SevenNet-l3i5 (machine-learned potential) predicts that Ba4Zn2PNAs2 (Pm) (-1% biaxial strain in the (001) plane) has a volume of 29.7 Å³ per atom. PBEsol predicts that Ir3Co4Pt (P4mm) has a lattice constant a of 2.647 Å, a lattice constant c of 14.16 Å, a density of 16.86 g/cm³ and a mean distance to the nearest neighbour of 2.518 Å. LDA gives Ti2FeAuCo2Al2 (P-4m2) (remark: not the ground state) a magnetic moment of 0.08 μB per atom. rVV10 gives C26H16O2 (P2_1/c) ((010) in-plane biaxial strain of +2%) a hole mass (harmonic mean over directions) of 1.939 m_e, an energy relative to the unstrained cell of 0.360 meV/atom and a mean in-plane stress, positive in tension of 0.344 GPa.